DFT results

At the GGA-PBE level, the (100) surface of SiGe (Pmma) (9.9 Å film, hydrogen-capped) shows an IP of 4.56 eV.
At the PET-OMAD-S (machine-learned potential) level, cubic BaSrCd₂ (#225) shows a Voigt–Reuss–Hill shear modulus of 14.36 GPa, an isotropic Young's modulus in the Voigt–Reuss–Hill (VRH) scheme of 36.28 GPa, a maximum zone-centre vibrational frequency of the computational cell of 100.6 cm⁻¹, a Poisson's ratio (Voigt–Reuss–Hill average) of 0.263, a speed of sound (longitudinal, polycrystalline) of 2.834 km s⁻¹ and a polycrystalline transverse sound velocity of 1.607 km s⁻¹.
According to DFT-LDA, trigonal HfZr₂S₆ (#164) has a theoretical width of the largest electronic gap close to E_F of 0.768 eV and a theoretical HOMO-LUMO gap of 0.768 eV.
At the MEAM (force field) level, a (1 1 0) slab of orthorhombic PtCu₃ (#47) (6.5 Å film) shows a specific surface energy of 1.40 J/m^2.
At the revPBE level, neutral phosphorus on the gallium site (P_Ga) (next to 4 P) in cubic Ga₂PAs (#216) (32-atom cell, from the pure elements) (remark: doubtful: it includes the strain energy of another functional's geometry) shows a formation enthalpy of 2.68 eV.
At the PBE+D3(BJ) level, trigonal Pt₂SSeTe₂ (#156) shows a lattice parameter along the a axis of 3.887 Å, a c-axis lattice parameter of 9.721 Å, a crystallographic density D_x of 9.877 g/cm^3, a mean nearest-neighbor separation of 2.576 Å and a mean interlayer distance of 9.721 Å.
According to HSE06@PBE, a (112̄0) slab of trigonal ZnSiN₂ (#156) (9.1 Å film) has a theoretical E_g of 2.54 eV.
According to r²SCAN, the (100) surface of CeAsS (P4/nmm) (5.9 Å film) has an E_vac − E_F of 4.15 eV.
According to GGA-PBE, a lead-for-hafnium substitution (Pb_Hf) (site 2 of 3) in rhombohedral Hf₅Zr₂N₇ (#166) (20% Pb) has a DOS near E_F (about ±0.4 eV) of 0.215 states/eV per atom.
According to GGA-PBEsol, a neutral lanthanum vacancy (V_La) in trigonal LaYO₃ (#156) (30-atom cell) has a total spin magnetic moment of the cell of 3 Bohr magnetons and a maximum site-projected spin moment of 0.270 Bohr magnetons.
At the GGA-PBEsol level, the (11-20) surface of TiW3Al2C2 (P3m1) (6.0 Å film) shows a specific surface energy of 2.87 J/m^2.
According to GGA-PBE, neutral germanium on the silicon site (Ge_Si) in rhombohedral Ge₃Si₃N₈ (#146) (28-atom cell) has a mean outward displacement of first-shell atoms from the defect site of 0.096 Å and a largest displacement magnitude among host-lattice atoms of 0.104 Å.
At the GGA-PBE level, a slab cut parallel to the (110) plane of Si₂N₂O (about 9 Å thick, with P for the outermost N) shows an IP of 5.80 eV.
According to rev-vdW-DF2, an atomically thin sheet of monoclinic ZrSnS₄ (#10) (4 layers) has an E_vac − E_F of 6.73 eV.
At the PET-OMAD-S (machine-learned potential) level, monoclinic Bi₄Se₄IBr₃ (#6) (remark: doubtful: the cell and its end members may not have kept one structure) shows an energy relative to the composition-weighted average of BiSeI and BiSeBr in their Pnma forms of 2.529 meV per atom.
According to GGA-PBE, a (0001) film of TaCo3 (about 10 Å thick, with Al for the outermost Co) has a magnetization M of 0.13 μB per atom.
According to DFT-LDA, neutral tin on the sulfur site (Sn_S) (site 3 of 4) in trigonal Sn₄S₄Se₃Te (#156) (36-atom cell, from the pure elements) (remark: doubtful: it includes the strain energy of another functional's geometry) has a formation enthalpy of 1.50 eV.
According to DFT-LDA, orthorhombic Ba₂CdAs₂ (#36) has a theoretical E_g of 0.36 eV.
At the r²SCAN level, a (0 1 0) slab of orthorhombic CaPtGa (#62) (8.8 Å film) shows an E_vac − E_F of 3.56 eV.
At the r²SCAN level, a (1 1 0) slab of chalcopyrite ZnSnSb₂ (9.0 Å film) shows an IP of 4.74 eV.
According to GGA-PBE, a (112̄0) slab of trigonal CoNiAl (#156) (3.9 Å film) has a specific surface energy of 2.14 J/m^2.
According to GGA-PBEsol, a neutral tantalum vacancy (V_Ta) (site 1 of 2) in monoclinic Ta₃Ti₂C₅ (#12) (30-atom cell) has a DOS near E_F (about ±0.4 eV) of 0.252 states/eV per atom.
At the GGA-PBE level, the (100) surface of ZrO2 (P42/nmc) (5.4 Å film) shows an IP of 4.70 eV.
At the WC level, a nitrogen-for-oxygen substitution (N_O) (site 1 of 2) in orthorhombic TiO₂ (#74) (under +3% of biaxial strain in the (100) plane, 12.5% N) shows a total spin magnetic moment of the cell of 1 Bohr magnetons and a maximum site-projected spin moment of 0.481 Bohr magnetons.